DFT results

crystal	theory	remark	adsorption energy from the free atom (negative if bound) [eV]
single Mo adatom on the W(110) surface alloy with 25 at.% Ru in the outermost layer	r2SCAN+rVV10	this method missed its lab check on metal adatoms; the added element's arrangement is assumed	-5.109
Ag/NiSi(010) (single adatom, clean surface, Pnma setting with b shortest)	RPBE	the same calculation in r2SCAN+rVV10 missed its lab check on metal adatoms; the thin slab distorts; the surface is metastable, as it has a lower form	-2.174
manganese adatom on copper (100)	r2SCAN+rVV10	this method missed its lab check on metal adatoms	-2.823
single Ru adatom on fcc Co(111)	RPBE	the same calculation in r2SCAN+rVV10 missed its lab check on metal adatoms	-4.281
single Rh adatom on Rh(111) with 25% of the surface-layer atoms replaced by Sn	DFT-PBEsol	the same calculation in r2SCAN+rVV10 missed its lab check on metal adatoms; the added element's arrangement is assumed	-4.727
a single Mo adatom on one layer of pseudomorphic Al on Ru(0001)	RPBE	the same calculation in r2SCAN+rVV10 missed its lab check on metal adatoms; functionals disagree on its spin; the added element's arrangement is assumed	-2.795
isolated iridium atom adsorbed on the graphene basal plane	r2SCAN+rVV10	this method missed its lab check on metal adatoms	-1.177
lone Ru adatom on 3% biaxially compressed Ti(0001)	RPBE	the same calculation in r2SCAN+rVV10 missed its lab check on metal adatoms; the clean slab's structure differs between functionals	-6.416
single Cu atom adsorbed on TiN(111) with a monolayer of NH in the positions the next N layer would occupy	rev-vdW-DF2	the same calculation in r2SCAN+rVV10 missed its lab check on metal adatoms; an idealized termination	-1.785
cobalt adatom on nickel (111)	r2SCAN+rVV10	this method missed its lab check on metal adatoms	-3.667
a single Rh adatom on bare AlN(10-10)	r2SCAN+rVV10	this method missed its lab check on metal adatoms	-3.366
single Ru adatom on the Mo(110) surface alloy with 25 at.% Mn in the outermost layer	r2SCAN+rVV10	this method missed its lab check on metal adatoms; the added element's arrangement is assumed	-6.086